First-principles data

With HSE06 hybrid DFT, we obtain for a C self-interstitial neighboring a H interstitial (C_i–H_i) in C (space group Fd-3m, cubic) (overall spin moment 0 μB when the defect charge is +1, 1 μB when it is 0) (remark: such barriers missed their lab check, and real ones can be far lower) a Marcus barrier for hole capture in charge state 0 of 2.23 eV. With r2SCAN meta-GGA, we obtain for B diffusion along the coincidence interface of Ru(0001) with Si-terminated 3C-SiC(111) (4:3 coincidence cell, rotation angle 30°, SiC strained by 1.4% and 1.4%) (remark: this method missed its lab check; an idealized interface) an activation enthalpy of diffusion in the [2-1-10] direction, including any defect formation enthalpy of 2.15 eV, an activation enthalpy of diffusion in the [01-10] direction, including any defect formation enthalpy of 2.15 eV, an activation energy in the easiest direction minus the bulk value of 0.40 eV and an Ea,gb(min) − Ea,bulk + ΔE_seg of -1.05 eV. With rev-vdW-DF2, we obtain for the reaction Rh(acac)(cod)* → Rh(CH3C(O)CHC(CH2)O)(cod)* + H* on Rh(100) (acac: acetylacetonate, cod: 1,5-cyclooctadiene) (remark: this method puts whole depositions too far uphill; a bond is so stretched that an adsorbate may be little more than its pieces) a ΔE_rxn (species adsorbed separately) of -0.30 eV. With r2SCAN+rVV10, we obtain for the reaction Te-O + HF → Te-F + H-O of one molecule with one Te-O bond in amorphous TeO2 (at one 1.84 Å bond picked for a low transition state and for a low product, with the attacked Te bonded to 3 O, and the leaving O to 1 Te, before the molecule comes) (remark: a learned potential made the glass) a partial charge of the attacked tellurium from Bader analysis of 2.31 e and a Bader charge of the leaving oxygen of -1.15 e. Calculations on the loss of one H atom from adsorbed CH3C(CH3)OH to the Pt(111) surface, leaving CH3C(CH3)O* and H* with optB88-vdW//rev-vdW-DF2 (remark: the same calculation in rev-vdW-DF2 missed its lab check) yield a transition-state energy relative to the adsorbed reactant of 0.79 eV. With RPBE ΔSCF on r2SCAN+rVV10 geometries, we obtain for a W atom (in ClW; bonded to Cl, and to 4 Ta of the surface) of reacted WCl5 (split into ClW (on Ta) and 4 × Cl (on Ta)) on clean Ta(110) (areal coverage of 0.81 per square nanometer) (remark: not checked against measurements; other products may be lower; less sure for a transition metal in a compound) a shift in W 4f7/2 core ionisation energy (binding energy plus adsorbate-free surface work function) relative to tungsten attached to 6 F in WF6 gas of -9.99 eV. Calculations on an O atom (bonded to 4 In; 2.85 Å from the defect) at interstitial H (charge +1; as a hydroxyl; nearest metals In at 2.5 Å, In at 2.6 Å, In at 2.7 Å, In at 2.8 Å and In at 2.9 Å) in amorphous In2O3 with HSE06 on r2SCAN geometries (remark: such values missed their lab check; a learned potential made the glass) yield a C_Q (e²qQ/h) of ¹⁷O of -0.45 MHz. With rev-vdW-DF2, we obtain for the reaction Ru(Me-amd)2(CO)2(g) + 17/2 O2(g) → Ru(s) + 6 CO2(g) + 4 HCN(g) + 7 H2O(g) (Me-amd: N,N'-dimethylacetamidinate) (remark: this method missed its lab check, putting depositions too far uphill) a reaction energy (electronic) of -29.63 eV, a ΔG_rxn (200 °C, each gas at 1 bar) of -34.90 eV, a ΔG_rxn (300 °C, each gas at 1 bar) of -35.94 eV and a ΔG_rxn (400 °C, each gas at 1 bar) of -36.98 eV. Calculations on diffusion of interstitial O in TaSi2 (space group P6_222, hexagonal) (in the (001) plane, along the fastest direction, H2O and H2 at 1 bar each, hypothetical dilute solid solution with no compound phases) with r2SCAN+rVV10 + harmonic transition-state theory on rescaled r2SCAN geometries and vibrations (remark: not checked against measurements; reaching this path from the most stable site may cost more) yield a log₁₀[Φ/(atoms m⁻¹ s⁻¹)] at 100 °C of -15.4, a log₁₀[Φ/(atoms m⁻¹ s⁻¹)] at 400 °C of 0.4 and a log₁₀[Φ/(atoms m⁻¹ s⁻¹)] at 800 °C of 7.8. With r2SCAN+rVV10//rev-vdW-DF2, we obtain for the reaction SiH4* + F* → SiH3* + HF* on Si-terminated IrSi(011) (axes b < a < c) precovered with 5.1 F per nm² (cell cross-section 1.57 nm^2) (remark: the same calculation in rev-vdW-DF2 missed its lab check on clean surfaces' barriers; the barrier may be too high, as the path starts above the reactants' lowest state; DFT didn't follow the whole path) a reverse reaction barrier with respect to separately adsorbed products of 2.30 eV. With DFT (PBEsol), we obtain for tetragonal WSi2(110)/TiN(111) CSL heterointerface (Ti-terminated TiN) with interstitial B (1 solute per 0.71 nm², 4:9 surface unit cell match, twist angle 0.2°, TiN strain 1.2% and 0.4%) (remark: not checked against measurements; an idealized interface, with no sites tried inside the TiN) a most negative segregation energy from an interstitial site in bulk WSi2 (negative if segregation is favoured) of -2.13 eV. With LC-ωPBE-D3(BJ)/SMD//B3LYP-D4, we obtain for the aqueous cleavage of the Si-Si bond of SiH(SiH3)2-SiH3 (a cluster model of silicon) by OH⁻ (6 further explicit waters, etchant at 1 mol/L, associative path) (remark: this method missed its lab check; the change with temperature is unreliable) a log10 of the Eyring rate constant per bond (s⁻¹) at 80 °C and 1 M etchant of 0.0. Calculations on a surface C atom (bonded to 3 Si, and to C of the adsorbate; 0.1 Å above the adsorbate-free surface's top heavy atom) beside intact adsorbed acetylacetone (enol) on clean hexagonal 4H-SiC(11-20) (areal coverage of 0.93 per square nanometer) with r2SCAN ΔSCF on r2SCAN+rVV10 geometries (remark: at best metastable, as a reacted form is lower) yield a binding energy Eb of the carbon 1s level with respect to the vacuum level of the surface without adsorbates (calibrated to one measured line) of 288.90 eV, a XPS chemical shift of C 1s from the substrate component of 1.09 eV, a C 1s CLS in the initial-state approximation, relative to the substrate peak of 1.08 eV and a final-state contribution to the C 1s core-level shift relative to the substrate peak of 0.01 eV. With DFT (PBEsol), we obtain for Nb_3 supported on hydroxylated α-Al2O3 (0001) with 15.3 bridging OH/nm² (lowest-energy structure found, unreacted with the surface) (remark: the same calculation in r2SCAN+rVV10 missed its lab check; may include a change of the surface itself; rests on an intact structure that is metastable against reacting with the surface; the program warned about an electronic state) an Eb/n relative to isolated gas-phase atoms (positive = bound) of 4.13 eV. With LAK with a full core hole on r2SCAN geometries, we obtain for an O atom (neighbours Zn at 2.00 Å (which has 4 O), In at 2.12 Å (5 O), In at 2.17 Å (5 O), In at 2.42 Å (6 O); 2.68 Å from the defect) at an O vacancy (charge +2; the missing O was bonded to 2 In and 2 Zn; nearest metals Zn at 2.2 Å, Zn at 2.7 Å, In at 2.8 Å, In at 3.0 Å and Zn at 3.1 Å) in amorphous In-Zn oxide (In:Zn = 1:2) (remark: such values missed their lab check; a learned potential made the glass) a change in oxygen K-edge X-ray absorption onset energy from that of the same atom without the defect of 0.00 eV and a change in oxygen K-edge X-ray absorption centroid energy from that of the same atom without the defect of 0.08 eV. Calculations on a Ga atom (bonded to 4 O at 1.82 to 1.90 Å) in amorphous In-Ga-Zn oxide (In:Ga:Zn = 1:4:1) (defect-free, quenched sample 5) with r2SCAN meta-GGA (remark: such values missed their lab check; a learned potential made the glass) yield a ⁷¹Ga quadrupolar coupling constant C_Q of -14.8 MHz and an EFG tensor asymmetry of 0.61.